First-principles data

bare Cu(111), reaction [C12H28NSi]* + HfCp(NMe2)3 → NMe2* + [C12H28NSi]Hf(C5H5)(NMe2)2* (HfCp(NMe2)3 = (cyclopentadienyl)tris(dimethylamido)hafnium) at a full inhibitor layer of (dimethylamino)dimethyl(octyl)silane (bound by SiMe2(nOct)(NMe2) → SiC12H28N* + ½ H2; 1.3 per nm²), 1.48 nm² cell, gas at 10 Pa by transition-state theory on rev-vdW-DF2//r²SCAN+rVV10 (remark: not checked against measurements; the product can fall back, so it assumes a further step that takes 1 s; with estimated vibrations) -> common logarithm of the net per-site reaction rate in s⁻¹ at 150 °C, competition from other reactions ignored -25.5, common logarithm of the net per-site reaction rate in s⁻¹ at 250 °C, competition from other reactions ignored -22.6, common logarithm of the net per-site reaction rate in s⁻¹ at 350 °C, competition from other reactions ignored -21.4
a-HfO2 with 6.7 F/nm², reaction Ru(tmm)(CO)3 → Ru(tmm)(CO)2* + CO (Ru(tmm)(CO)3 = tricarbonyl(trimethylenemethane)ruthenium), 1.19 nm² cell, gas at 10 Pa by transition-state theory on HSE06-D3(BJ)//r²SCAN+rVV10 (remark: r2SCAN+rVV10 missed its lab check on sticking probabilities; one patch of a glass that a learned potential made; the slab has a lower form) -> common logarithm of the net per-site reaction rate in s⁻¹ at 150 °C, competition from other reactions ignored -11.1, common logarithm of the net per-site reaction rate in s⁻¹ at 250 °C, competition from other reactions ignored -9.2, common logarithm of the net per-site reaction rate in s⁻¹ at 350 °C, competition from other reactions ignored -7.8, common logarithm of the net per-site reaction rate in s⁻¹ at 450 °C, competition from other reactions ignored -6.9
clean tungsten (110) surface, reaction SiH(NMe2)3 → Si(NMe2)3* + H* (SiH(NMe2)3 = tris(dimethylamino)silane) at a full inhibitor layer of butanethiol (bound by BuSH → C4H9S* + ½ H2; 6.1 per nm²), less one molecule per cell,, 1.48 nm² cell, gas at 10 Pa by transition-state theory on rev-vdW-DF2//r²SCAN+rVV10 (remark: not checked against measurements; from a constrained structure, not a true saddle; the final products' energy is unknown; the inhibitors move aside, over an unknown barrier; the reference layer relaxed to a lower form; with estimated vibrations) -> common logarithm of the net per-site reaction rate in s⁻¹ at 150 °C, competition from other reactions ignored -48.8, common logarithm of the net per-site reaction rate in s⁻¹ at 250 °C, competition from other reactions ignored -40.2, common logarithm of the net per-site reaction rate in s⁻¹ at 350 °C, competition from other reactions ignored -34.4
pristine (100) surface of TiN, reaction RuCpEt(CO)2 → Ru(C5H5)(CO)2* + Et* (RuCpEt(CO)2 = dicarbonyl(cyclopentadienyl)(ethyl)ruthenium) at a full inhibitor layer of butanethiol (bound by BuSH → C4H9S* + ½ H2; 5.6 per nm²), 1.78 nm² cell, gas at 10 Pa by transition-state theory on r²SCAN+rVV10 (remark: not checked against measurements; from a constrained structure, not a true saddle; its electronic state is in doubt; the final products' energy is unknown; the reference layer relaxed to a lower form; with estimated vibrations) -> common logarithm of the net per-site reaction rate in s⁻¹ at 150 °C, competition from other reactions ignored -62.0, common logarithm of the net per-site reaction rate in s⁻¹ at 250 °C, competition from other reactions ignored -50.2, common logarithm of the net per-site reaction rate in s⁻¹ at 350 °C, competition from other reactions ignored -42.2
OH-terminated amorphous SiO2 (4.1 OH nm⁻²), reaction O-H* + Ru(EtCp)2 → O-Ru(EtCp)* + EtCpH (Ru(EtCp)2 = bis(ethylcyclopentadienyl)ruthenium) at a full inhibitor layer of tris(dimethylamino)(methyl)silane (bound by SiMe(NMe2)3 + H* → SiC5H15N2* + C2H7N; 1.4 per nm²), 1.45 nm² cell, gas at 10 Pa by transition-state theory on r²SCAN+rVV10 (remark: not checked against measurements; one patch of a glass that a learned potential made; the slab has a lower form; with estimated vibrations) -> common logarithm of the net per-site reaction rate in s⁻¹ at 150 °C, competition from other reactions ignored -22.9, common logarithm of the net per-site reaction rate in s⁻¹ at 250 °C, competition from other reactions ignored -19.0, common logarithm of the net per-site reaction rate in s⁻¹ at 350 °C, competition from other reactions ignored -16.5
bare Ru(0001), reaction C7H5O* + H2 → benzaldehyde + H* at a full inhibitor layer of benzaldehyde (bound by benzaldehyde → C7H5O* + ½ H2; 2.5 per nm²), 1.57 nm² cell, gas at 10 Pa by transition-state theory on rev-vdW-DF2//r²SCAN+rVV10 (remark: r2SCAN+rVV10 missed its lab check on layers' densities and losses; includes a rearrangement of the surface; the loss may only thin the layer) -> common logarithm of the net per-site reaction rate in s⁻¹ at 150 °C, competition from other reactions ignored -17.7, common logarithm of the net per-site reaction rate in s⁻¹ at 250 °C, competition from other reactions ignored -12.5, common logarithm of the net per-site reaction rate in s⁻¹ at 350 °C, competition from other reactions ignored -9.1, common logarithm of the net per-site reaction rate in s⁻¹ at 450 °C, competition from other reactions ignored -6.6
β-Si3N4(0001) with 6.0 Si-H and 6.0 NH per nm², reaction N-H* + Ru(tmm)(CO)3 → N-Ru(CO)3(tmm·H)* (Ru(tmm)(CO)3 = tricarbonyl(trimethylenemethane)ruthenium), 1.50 nm² cell, gas at 10 Pa by transition-state theory on HSE06-D3(BJ)//r²SCAN+rVV10 (remark: r2SCAN+rVV10 missed its lab check on sticking probabilities; with estimated vibrations) -> common logarithm of the net per-site reaction rate in s⁻¹ at 150 °C, competition from other reactions ignored -28.8, common logarithm of the net per-site reaction rate in s⁻¹ at 250 °C, competition from other reactions ignored -23.6, common logarithm of the net per-site reaction rate in s⁻¹ at 350 °C, competition from other reactions ignored -20.1, common logarithm of the net per-site reaction rate in s⁻¹ at 450 °C, competition from other reactions ignored -17.5